Computed values

Within r2SCAN ΔSCF on r2SCAN+rVV10 geometries, a C atom (in C3H9Si; bonded to 3 H and Si; one of 3 alike) of the adsorbed product of the step O-H* + SiMe3(NMe2) → O-SiMe3* + HNMe2 on hydroxyl-terminated alpha-Al₂O₃(11̄02) with 4.1 terminal and 4.1 bridging OH groups per square nanometer (areal coverage of 0.82 per square nanometer) (remark: not checked against measurements; the product may have lower forms) is found to have a binding-energy offset of the C 1s XPS peak from that of C bonded to 3 H and one Si in gas-phase N-(trimethylsilyl)dimethylamine of -0.98 eV, an initial-state contribution to the C 1s core-level shift relative to C bonded to 3 H and Si in gas-phase SiMe3(NMe2) of -0.23 eV and a final-state component of the C 1s CLS vs C bonded to 3 H and Si in Me3SiNMe2(g) of -0.75 eV.
A C atom (bonded to H, 2 C and Hf; one of 5 alike) of intact adsorbed HfCp(NMe2)3 on clean m-HfO₂(1̄11) (areal coverage of 0.76 per square nanometer) was studied in r2SCAN ΔSCF on r2SCAN+rVV10 geometries (remark: not checked against measurements), where its C 1s CLS (zero at C attached to H, 2 C and Hf in gas-phase Hf(C5H5)(NMe2)3) equals -0.20 eV, its initial-state part of the C 1s shift (relative to C bonded to H, 2 C and Hf in gaseous HfCp(NMe2)3) equals 0.71 eV and its final-state (screening) part of the C 1s shift (relative to C bonded to H, 2 C and Hf in gaseous HfCp(NMe2)3) equals -0.91 eV.
A C atom (in C11H13Hf; bonded to H, 2 C and Hf; one of 10 alike) of reacted HfCp2Me2 (split into C11H13Hf (on O) and CH3 (on Si)) on dried amorphous SiO2, with strained, exposed Si and 1.4 free OH per nm² (coverage 0.69 per nm²) was studied in HSE06 ΔSCF on r2SCAN+rVV10 geometries (remark: not checked against measurements; one small patch, and a learned potential made the glass; the surface is metastable, as it has a lower form; other products may be lower), where its core-level C 1s binding-energy shift (relative to C bonded to H, 2 C and Hf in gaseous HfCp2Me2) equals 0.10 eV.
A C atom (in C2H6In; bonded to 3 H and In, and to Ti of the surface) of reacted InMe3 (split into C2H6In (on Si and Ti) and CH3 (on Si)) on pristine C54 TiSi₂(001) (areal coverage of 0.64 per square nanometer) was studied in PBEsol ΔSCF on r2SCAN+rVV10 geometries (remark: not checked against measurements; the thin slab distorts; the surface is metastable, as it has a lower form; other products may be lower), where its chemical shift ΔEb of the C 1s core level, vacuum-referenced by adding the adsorbate-free surface's work function, relative to C bound to 3 H and In in an isolated In(CH3)3 molecule equals -1.60 eV.
Within PBEsol ΔSCF on r2SCAN+rVV10 geometries, a C atom (in C6H19N2Si, which has no bond to the surface; bonded to 3 H and N; C-N 1.49 Å; one of 3 alike) of reacted SiMe2(NMe2)2 (turned into C6H19N2Si (with H from the slab, with no bond to the surface)) on Ru(0001) with 1 ML of H in fcc sites (areal coverage of 0.99 per square nanometer) (remark: not checked against measurements; other products may be lower; the hole is probably overscreened in this small cell; a charge-transfer final state, so the main line may lie higher) is found to have a C 1s core-level shift relative to C bonded to 3 H and N in gas-phase SiMe2(NMe2)2 after adding the work function of the adsorbate-free surface of 1.10 eV.
Within r2SCAN ΔSCF on r2SCAN+rVV10 geometries, a C atom (in CO; bonded to O, and to 2 Si of the surface) of reacted CO (inserted into a surface Si-Si bond) on Si(100)-(2×1), with one F on each dimer atom (coverage 0.85 per nm²) (remark: not checked against measurements; other products may be lower; less sure, as electrons probably drifted into a level that the hole pulls down) is found to have a C 1s CLS vs. O-bonded C in gas-phase CO of -4.69 eV and a screening contribution to the C 1s binding energy shift with respect to C bound to O in gaseous CO of -5.52 eV.
Within PBEsol ΔSCF on HSE06 geometries, a C atom (bonded to 1 H at 1.10 Å and 3 Si at 1.92 to 1.96 Å; bonded to the added H; 3.9 Å into the 4H-SiC from the interface at the Si face (0001) of 4H-SiC) at interstitial H (charge +1; 4.5 Å into the 4H-SiC from the interface at the Si face (0001) of 4H-SiC) in a stack of nitrided SiO2 on the polar faces of 4H-SiC (remark: atoms' shifts narrowly missed their lab check; one small model of the interface) is found to have a C 1s CLS vs. the mean BE inside defect-free 4H-SiC of 1.41 eV, an initial-state term of the C 1s XPS chemical shift, measured from the mean peak position within the 4H-SiC of the defect-free model of 1.41 eV and a core-hole relaxation contribution to the C 1s chemical shift vs. the defect-free 4H-SiC interior average of 0.00 eV.
A C atom (bonded to H and 2 C, and to Ni of the surface) of intact adsorbed hexafluoroacetylacetone (enol) on clean NiAl(110) slab (areal coverage of 1.08 per square nanometer) was studied in r2SCAN ΔSCF on r2SCAN+rVV10 geometries (remark: not checked against measurements), where its core-level C 1s binding-energy shift (relative to C bonded to H and 2 C in gaseous Hhfac, after adding the adsorbate-free surface's work function) equals -2.41 eV, its initial-state part of the C 1s shift (relative to C bonded to H and 2 C in gaseous Hhfac, after adding the adsorbate-free surface's work function) equals 0.72 eV and its final-state (screening) part of the C 1s shift (relative to C bonded to H and 2 C in gaseous Hhfac, after adding the adsorbate-free surface's work function) equals -3.13 eV.
A C atom (in C6H5S; bonded to H and 2 C, and to Mo of the surface; C-C 1.43 to 1.44 Å, C-surface Mo 2.55 Å; one of 2 alike) of reacted PhSH (split into C6H5S (on Mo) and H (on Mo)) on Mo(110) (clean surface) (areal coverage of 0.89 per square nanometer) was studied in RPBE ΔSCF on r2SCAN+rVV10 geometries (remark: not checked against measurements; other products may be lower), where its core-level C 1s binding-energy shift (relative to C bonded to H and 2 C in gaseous PhSH, 1.39 and 1.40 Å from its heavy neighbours, after adding the adsorbate-free surface's work function) equals -1.09 eV.
Within HSE06 ΔSCF on r2SCAN geometries, a substitutional sulfur impurity in cubic diamond (C) (charge 0, atom: C with 3 C at 1.44 to 1.55 Å and 1 S at 1.71 Å, 1.7 Å from the defect) (remark: such values missed their lab check) is found to have a C 1s binding energy shift with respect to the pristine bulk of -1.56 eV.
Within r2SCAN ΔSCF on r2SCAN+rVV10 geometries, a C atom (bonded to 3 H and Ga; C-Ga 1.95 Å; one of 2 alike) of intact adsorbed GaMe3 on Ir(111) (clean surface) (areal coverage of 0.98 per square nanometer) (remark: not checked against measurements; at best metastable, as a reacted form is lower) is found to have a C 1s CLS (ref.: C bonded to 3 H and Ga in GaMe3 gas, WF of adsorbate-free surface added) of -0.55 eV, an initial-state part of the C 1s shift (relative to C bonded to 3 H and Ga in gaseous GaMe3, after adding the adsorbate-free surface's work function) of 1.19 eV and a final-state (screening) part of the C 1s shift (relative to C bonded to 3 H and Ga in gaseous GaMe3, after adding the adsorbate-free surface's work function) of -1.74 eV.
A C atom (in C4H10Ga; bonded to 3 H and C; one of 2 alike) of the adsorbed product of the step N-H* + GaEt3 → N-GaEt2* + C2H6 on β-Si₃N₄(0001) slab terminated by 6.0 NH₂ and 6.0 NH per square nanometer of surface (areal coverage of 0.67 per square nanometer) was studied in r2SCAN ΔSCF on r2SCAN+rVV10 geometries (remark: not checked against measurements; the product may have lower forms), where its C 1s core-level shift with respect to C bound to 3 H and one C in gas-phase triethylgallium equals -1.67 eV, its initial-state part of the C 1s shift (relative to C bonded to 3 H and C in gaseous GaEt3) equals -0.54 eV and its final-state (screening) part of the C 1s shift (relative to C bonded to 3 H and C in gaseous GaEt3) equals -1.13 eV.